Simulation summary

Q: What does HSE06@PBE give for boron subphosphide (R-3m) ((0001)-plane biaxial strain: +1.2%)?
A: The calculated energy gap is 3.2 eV.
When unstrained B6P (rhombohedral, R-3m) is measured, the band gap is 3.4 eV (298 K, indirect).

Task: estimate the Stillinger-Weber (force field) result for zinc-blende cadmium sulfide (-3.6% biaxial strain parallel to (001), zero out-of-plane strain).
Answer: ΔE vs. the undeformed cell 31.08 meV per atom and mean in-plane stress (negative in compression) -5.952 GPa

Task: estimate the GGA-PBEsol result for spinel zinc thioaluminate.
Answer: direction-averaged hole mass mh (harmonic mean) 0.599 mₑ

Task: estimate the r²SCAN result for niccolite (nickel arsenide).
Answer: density of states within about 0.2 eV of the Fermi energy 0.494 states/eV per atom

Task: estimate the GGA-PBEsol result for α-germanium telluride (R3m) ((11-20)-plane biaxial strain: +2%).
Answer: a 4.214 angstrom, unit-cell edge length c 10.68 angstrom, crystal density 6.161 g cm⁻³, mean distance to the closest neighbouring atom 2.829 angstrom, shortest Ge nearest-neighbour distance 2.829 angstrom and longest Ge–X distance (X = first-shell neighbor) 3.227 angstrom
In the lab, unstrained GeTe (R3m) shows a density of 6.14 g/cm³. In the lab, unstrained GeTe (rhombohedral, R3m) shows a = 4.17, c = 10.71 Å.

Q: What does GGA-PBEsol give for InBNSb (R3m)?
A: The bulk modulus K is 96 GPa.

Q: What does HSE06@PBE give for barium tungstate (I4_1/a) (keeping the PbWO4 lattice)?
A: The calculated energy gap is 6.4 eV.

Q: What does PET-OMat-S (machine-learned potential) give for VMoN2 (Imm2) (remark: without LO-TO splitting)?
A: The maximum zone-center phonon frequency (no LO-TO splitting) is 640 1/cm.